Computed values

Within PBEsol+SOC, the ordered FeGe0.5Si0.5 (110) surface in P4/mmm (slab thickness = 3.9 Å) is found to have a density of states within about 0.2 eV of the Fermi energy of 1.156 states/eV per atom, a highest spin magnetic moment among all atomic sites of 1.492 μB and a maximum absolute site-resolved orbital moment m_orb of 0.069 μB.

Within r2SCAN, substitutional cadmium on the indium site (next to 2 As and 2 P) in In2Ga4P3As3 in P1 (site fraction 1/4) is found to have a calculated widest DOS gap near the Fermi level EF of 0.456 eV and a calculated HOMO-LUMO gap of 0.000 eV.

Within HSE06, substitutional sulfur on the oxygen site in Ti2OF5 in Imm2 (site fraction 1/4) is found to have a M_tot per cell of 4 μB and a highest spin magnetic moment among all atomic sites of 0.492 μB.

Within MACE-MPA-0 (machine-learned potential), substitutional molybdenum on the tantalum site in LiTaCoGa in F-43m (site fraction 1/8) is found to have a substitution energy of 0.67 eV.

Within PBEsol, the HfTaC2 (110) surface in P4/nmm (slab thickness = 11.3 Å) is found to have a surface energy of 1.79 J/m2.

the Nd2O2S (10-11) surface in P-3m1 (slab thickness = 6.0 Å) was studied in PBEsol, where its average nearest-neighbor distance equals 2.278 angstrom, its slab thickness between the outermost nuclei equals 4.733 angstrom and its shortest nearest-neighbor distance equals 2.112 angstrom.

Within MS0, a two-dimensional crystal of MgPt3O8 in R-3m (1L) is found to have a calculated band gap Eg of 0.00 eV.

Within HSE06, the Sc6SbSe5 (010) surface in C2/m (slab thickness = 5.8 Å) is found to have a work function φ of 2.80 eV.

the HfZrBi (001) surface in Pnma (slab thickness = 14.2 Å) was studied in r2SCAN, where its surface energy equals 1.44 J/m2.

Within PET-MAD-S 1.6 (machine-learned potential), Zr2Zn2GaAl in P-6m2 is found to have a ΔHf of -0.52 eV/atom.

Within HSE06, a neutral copper-on-gold antisite in Pt2Au2Cu3 in P-1 (28-atom host supercell) is found to have a density of states within about 0.4 eV of the Fermi energy of 0.282 states/eV per atom.

Within vdW-DF-C09, the B19 WIr (110) surface in Pmma (slab thickness = 8.2 Å) is found to have a work function φ of 4.17 eV.